Computed values

compound & symmetry & case & functional & result \\
\hline
RhSbSe4 & C2/m & at 300 K & r2SCAN+rVV10 & lattice thermal conductivity κ$_L$ in the a direction 2.6 W/m·K; lattice contribution to the b-axis thermal conductivity 24 W/m·K; c-axis lattice thermal conductivity 21 W/m·K \\
BaLaAgTe2S & Cmcm & holes & r2SCAN with spin–orbit coupling & Seebeck coefficient α for a doping density of 1e+18/cm³ at 900 K 664 μV/K; Seebeck coefficient α for a doping density of 1e+19/cm³ at 900 K 472 μV/K; Seebeck coefficient α for a doping density of 1e+20/cm³ at 900 K 279 μV/K; Seebeck coefficient α for a doping density of 1e+21/cm³ at 900 K 116 μV/K \\
LaCuO$_3$ & Ama2 & - & r²SCAN & square root of the per-axis mean-square displacement (MSD) of La at 298 K 0.068 Å; square root of the per-axis mean-square displacement (MSD) of Cu at 298 K 0.068 Å; square root of the per-axis mean-square displacement (MSD) of O at 298 K 0.084 Å \\
LaMo$_3$(BO$_3$)$_4$ & R32 & temperature: 600 K & r2SCAN+U & κ$_L$ ∥ a (within one 100 nm grain) 1.7 W/m·K; lattice thermal conductivity along the b axis within a single 100 nm grain 1.7 W/m·K; single-grain lattice thermal conductivity κ$_l$ (c axis, 100 nm grain) 1.5 W/m·K \\
LaF$_3$ & Pmmn & free holes & r2SCAN with spin–orbit coupling & highest power factor normalised by the relaxation time at room temperature 12 ×10¹⁰ W/(m K² s); highest power factor normalised by the relaxation time at 600 K 27 ×10¹⁰ W/(m K² s); highest power factor normalised by the relaxation time at 900 K 34 ×10¹⁰ W/(m K² s) \\
CuAlCr$_4$S$_8$ & F-43m & - & r²SCAN & Al–S nearest-neighbor distance 2.27 Å; Cu–S nearest-neighbor distance 2.29 Å; Cr–S nearest-neighbor distance 2.37 Å \\
chalcopyrite ZnSnAs$_2$ & - & free holes & HSE06 with spin–orbit coupling & (PF/τ)_max (300 K, abs(S) ≥ 100 μV/K) 5.5 ×10¹⁰ W/(m K² s); (PF/τ)_max (600 K, abs(S) ≥ 100 μV/K) 25 ×10¹⁰ W/(m K² s); (PF/τ)_max (900 K, abs(S) ≥ 100 μV/K) 55 ×10¹⁰ W/(m K² s) \\
wurtzite BeTe & - & - & r²SCAN & phonon cut-off frequency ν$_{max}$ 520 cm⁻¹; mean vibrational frequency 279 cm⁻¹; Debye temperature from the mean lattice vibrational frequency 536 K; max. phononic bandgap width 248 cm⁻¹; energy of zero-point lattice vibrations 51.9 meV per atom; specific heat capacity at constant volume c$_V$ (T = 298 K) 0.303 J g⁻¹ K⁻¹ \\